{"formula": "TaRu3O8", "sg": "No. 12", "case": "at 5 GPa", "xc": "MS-PBEl", "calculated electronic band gap [eV]": 0.0}
{"formula": "BaScRhO6", "sg": "No. 163", "case": "-1% biaxial strain in the (0001) plane", "xc": "HSE06", "calculated electronic band gap [eV]": 0.0}
{"formula": "Mg8Ag6AlSn", "sg": "No. 139", "xc": "HSE06", "calculated electronic band gap [eV]": 0.0}
{"formula": "AgAuAl2O4", "sg": "No. 5", "xc": "DD-PBE0", "calculated electronic band gap [eV]": 3.7}
{"formula": "Hg3CdSe2Te2", "sg": "R3m", "case": "on the lattice of Hg3ZnSe2Te2", "xc": "SCAN0", "calculated electronic band gap [eV]": 0.6}
{"formula": "In4SnS4", "sg": "Pa-3", "xc": "BEEF-vdW", "calculated electronic band gap [eV]": 1.1}
{"formula": "NaSeO4", "sg": "No. 2", "xc": "HSE06", "calculated electronic band gap [eV]": 5.5}
{"formula": "TiNb2NiSi4", "sg": "No. 6", "case": "on the lattice of TiW2NiSi4", "xc": "HSE06", "calculated electronic band gap [eV]": 0.0}
{"formula": "rhombohedral Sb", "case": "+4.5% shear strain between [11-20] and [0001]", "xc": "r2SCAN+D3(BJ)", "calculated electronic band gap [eV]": 0.0, "measured": "unstrained Sb (amorphous): band gap = 0.1 eV"}
{"formula": "C18H14N2S4", "sg": "No. 14", "case": "+0.5% biaxial strain in the (100) plane", "xc": "DD-r2SCANH", "calculated electronic band gap [eV]": 3.9}
{"formula": "ZrPt2Se6", "sg": "C2/m", "xc": "GW (G0W0@HSE06)", "calculated electronic band gap [eV]": 1.3}
{"formula": "MnV5B8", "sg": "No. 5", "xc": "r²SCAN", "calculated electronic band gap [eV]": 0.0}
{"formula": "La2Au6Al", "sg": "P-3m1", "case": "+1.6% uniaxial strain along [0001]", "xc": "LDA", "calculated electronic band gap [eV]": 0.0}
{"formula": "NaLaZr2O6", "sg": "R3", "case": "on the lattice of NaLaTi2O6", "xc": "HSE06", "calculated electronic band gap [eV]": 5.8}
{"formula": "Al2Se3", "sg": "No. 33", "xc": "HSE06", "calculated electronic band gap [eV]": 1.9, "measured": "Al2Se3 (wurtzite, P63mc): band gap = 3.1 eV (298 K)"}
{"formula": "HfZr2Se6", "sg": "No. 163", "case": "+1% biaxial strain in the (0001) plane", "xc": "HSE06+D3(BJ)", "calculated electronic band gap [eV]": 1.1}